r2SCAN meta-GGA gives CaF$_{8}$Na$_{2}$Pb in Pmmm an avg. Bader charge (Na) of 0.91 e, an avg. Bader charge (Ca) of 1.70 e, an avg. Bader charge (Pb) of 2.51 e and an avg. Bader charge (F) of -0.75 e.

r2SCAN+rVV10 gives C$_{14}$H$_{13}$BN$_{6}$ORuS in P$\bar{1}$ a number of electrons in occupied 3p states per S atom of 3.7 and an occupied S 3p band center relative to the valence band maximum of -4.48 eV.

r2SCAN+U+rVV10 gives RbLiFe2Br8 in C2/m, #12 a number of electrons in occupied 4p states per Rb atom of 6.0, an occupied Rb 4p band center relative to the valence band maximum of -9.39 eV, a number of electrons in occupied 3d states per Fe atom of 5.9, an occupied Fe 3d band center relative to the valence band maximum of -5.51 eV, a number of electrons in occupied 4p states per Br atom of 5.5 and an occupied Br 4p band center relative to the valence band maximum of -1.46 eV.

r2SCAN+U+rVV10 predicts that AsCoO$_{4}$ in C2/m has a linear pressure coefficient of E$_{g}$ of -12.5 meV/GPa, a calculated volume deformation potential of the band gap a$_{V}$ of 0.52 eV, a calculated a$_{V}$ (lowest direct gap) of 0.02 eV and a bulk modulus B of 42.0 GPa.

r2SCAN meta-GGA predicts that Au$_{2}$Nb$_{2}$Pt in Immm has an unscreened Drude plasma energy of 4.30 eV, a lowest principal unscreened plasma frequency of 2.80 eV, a lowest plasmon energy ħω_pl of 12.21 eV, a solar absorptance α$_{s}$ (opaque) of 40 %, a T$_{lum}$ (film thickness 10 nm) of 19 % and a hyperbolic spectral bandwidth Δ(ħω) of 0.00 eV.

r2SCAN+U+rVV10 predicts that AgI$_{6}$Ni$_{2}$ in P$\bar{3}$1m has a total magnetic moment per atom of 0.00 μ_B/atom.

r2SCAN meta-GGA predicts that C$_{2}$Nb$_{2}$Ta in R$\bar{3}$m has an absolute value of eQV_zz/h at the niobium nucleus of 13.2 MHz, a Nb NQR frequency ν$_{NQR}$ (highest line) of 2.20 MHz, an electric field gradient V$_{zz}$ at C of -0.05 ×10²¹ V/m² and an asymmetry parameter of the electric field gradient at C of 0.00.

r2SCAN meta-GGA predicts that ZrN in P63/mmc has an ε$_{2}$ at 3 eV excluding the intraband (Drude) term of 5.9 and an ε$_{2}$ at 5 eV excluding the intraband (Drude) term of 7.2.

r2SCAN+rVV10 gives C10H14N8O2 in P-1 an enthalpy of formation of -0.18 eV per atom.

r2SCAN meta-GGA predicts that CrCu5Ga2 in P4/mmm has an enthalpy of formation of -0.04 eV per atom.

r2SCAN meta-GGA gives Ba$_{2}$N$_{2}$Si in Cmce a plasma frequency of 0.80 eV, an rms band velocity at the Fermi level of 2.85 ×10⁵ m/s, a product of electrical resistivity ρ and carrier mean free path λ of 244 ×10⁻¹⁶ Ω m², a lowest free-carrier plasma energy of 0.30 eV, a maximum plasma energy ħω_p of 1.21 eV and a ρ × λ (best axis) of 116 ×10⁻¹⁶ Ω m².

r2SCAN meta-GGA predicts that NaNbSe2 in P63/mmc has a bulk modulus K of 68 GPa.